First-principles data

| Crystal | Symmetry | Case | Method | Volume [Å³ per atom] |
|---|---|---|---|---|
| Cu₂TiZrSi₄ | P4mm | - | vdW-DF3-opt2 | 14.5 |
| Fe₃Mn₂ | Fmmm | at 6 GPa | PET-OMat-S (machine-learned potential) | 10.9 |
| InAg₂Ti | Fm-3m | - | PBEsol | 17.5 |
| Zn₂Rh₆CaSr₃ | R3m | - | r²SCAN | 18.7 |
| Sn₂InPtBa | Imm2 | +1.6% biaxial strain in the (001) plane | rev-vdW-DF2 | 28.7 |
| Cd₂SrCs₂S₄ | C2/m | - | SevenNet-l3i5 (machine-learned potential) | 31.6 |
| Pd4Ag | R-3m | - | HSE06 | 15.4 |
| Ga₂Mg₃Ca₃ | P-62m | - | r²SCAN | 26.8 |
| ZnAgHf₄ | P4/mmm | - | MACE-MPA-0 (machine-learned potential) | 20.1 |
| Cr3Si-type V₃As | - | - | r2SCAN+SOC | 13.0 |
| BaAgGaSn2 | I4mm | - | HSE06 | 26.7 |
| Zr₃TaC₂N₂ | P-6m2 | - | MS1 | 12.0 |